At the DFT (PBE) level, AlIn4Sb5 (Cm, #8) (remark: doubtful: it includes the strain energy of another functional's geometry) shows an E_form of -0.13 eV atom⁻¹.
At the r2SCAN meta-GGA level, WO3 (P4/nmm) shows an energy per atom referenced to the P-421m structure of 4.12 meV/atom.
At the rev-vdW-DF2 level, WMoSe2Te2 (P3m1) shows a density ρ of 8.385 g/cm3, a mean nearest-neighbor separation of 2.628 Å, a length of lattice vector a of 3.418 Å, a unit-cell parameter c of 27.12 Å and a Mo-site bond length averaged over the 6 nearest neighbours of 2.602 Å.
According to PET-OMat-S (machine-learned potential), WTa3 (P4/mmm) has a K_0 of 207 GPa.
At the PET-OMat-S+D3(BJ) (machine-learned potential) level, NbTaAg2O6 (R3, #146) ((0001) plane strained biaxially by +2%) shows a strain-induced change in total energy of 6.441 meV/atom and a mean biaxial stress (tension positive) of 4.107 GPa.
At the MACE-MPA-0 (machine-learned potential) level, MoTiHf2Si2 (P21/m, #11) ((010) plane strained biaxially by -1.2%) shows a strain-induced change in total energy of 3.882 meV/atom and a mean biaxial stress (tension positive) of -3.074 GPa.
According to HSEsol, InScN2 (P4/mmm, #123) (1.5 GPa) has a calculated bandgap energy of 1.41 eV.
According to DFT (PBE), MoRe2O9 (P4/mmm, #123) ((001) plane strained biaxially by +2.4%) has a length of lattice vector a of 3.891 Å, a unit-cell parameter c of 11.37 Å, a density ρ of 5.909 g/cm3, a mean nearest-neighbor separation of 1.912 Å, a min. Re–1NN distance of 1.864 Å and a distance from rhenium to the furthest atom in its first coordination sphere of 1.945 Å.
At the PET-OMAD-S (machine-learned potential) level, TaSi2CGe2 (Cm, #8) shows a lowest zone-center optical phonon frequency (negative if imaginary) of 62.54 cm⁻¹.
At the SevenNet-0 (machine-learned potential) level, Al2AsSb (P3m1, #156) shows an E_form of -0.32 eV atom⁻¹.
According to mBJ, Al2ScLuO6 (Imm2, #44) (remark: doubtful) has a m_h* (harmonic average over directions) of 1.732 mₑ.
According to MACE-MPA-0 (machine-learned potential), SnAg4Mg (F-43m, #216) has a VRH shear modulus G of 18.22 GPa, an E_Hill of 49.79 GPa, a C11 of 76.87 GPa, a C12 of 54.42 GPa and a C44 of 25.22 GPa.
According to DFT (PBEsol), pyrite-type PtAs2 has a length of lattice vector a of 5.983 Å, a density ρ of 10.70 g/cm3 and a mean nearest-neighbor separation of 2.450 Å. Experimentally, it has a = 5.968 Å (pyrite, 298 K, X-ray diffraction) and a density of 10.58 g/cm³ (sperrylite, 298 K).
At the DFT (PBEsol) level, VTaS5 (Amm2, #38) shows a magnetic moment of 0.07 μB per atom.
According to DFT (PBE), AuNaH2O2 (Pm, #6) has a density of electronic states g(E) within roughly 0.2 eV on either side of the Fermi level of 0.112 states/eV per atom.
At the DFT (PBE) level, diamond-cubic Si (10 GPa) shows a calculated bandgap energy of 0.44 eV. Experiment gives Si (diamond structure, Fd-3m) at ambient pressure a band gap of 1.12 eV.
At the MACE-MPA-0 (machine-learned potential) level, HfTiSi2 (P21/m) shows an average volume per atom of 16.0 A^3/atom.
According to PET-MAD-S 1.6 (machine-learned potential), TiHfSr2O6 (P4/mmm, #123) (ordered, space group P4/mmm, 67% unlike pairs) has an energy relative to the ordered Fm-3m structure of 10.52 meV/atom.
According to DFT (PBEsol), RuCo2PdSi8 (Pmmm) (at 4 GPa) has an average volume per atom of 13.5 A^3/atom.
At the PET-OMat-S (machine-learned potential) level, VHfO4 (P21/c, #14) shows an average volume per atom of 11.5 A^3/atom.
According to DFT (PBEsol), Ta2LaNaO6 (P4/mmm, #123) ((110) plane strained biaxially by +2%) has a density of electronic states g(E) within roughly 0.2 eV on either side of the Fermi level of 0.287 states/eV per atom, a strain-induced change in total energy of 9.320 meV/atom and a mean biaxial stress (tension positive) of 5.813 GPa.
According to MACE-MPA-0 (machine-learned potential), CdHg4S5 (R3m) has an E_form of -0.24 eV atom⁻¹.
At the AM05 level, AuBr (I41/amd) (at 2 GPa) shows an electron band mass of 0.15 mₑ.
At the DFT (PBEsol) level, Sc2Y2AlN5 (R3m) (+1.5% biaxial strain in the (0001) plane) shows a length of lattice vector a of 3.280 Å, a unit-cell parameter c of 39.00 Å, a density ρ of 5.000 g/cm3, a mean nearest-neighbor separation of 2.271 Å, a min. N–1NN distance of 2.188 Å and a distance from nitrogen to the furthest atom in its first coordination sphere of 2.379 Å.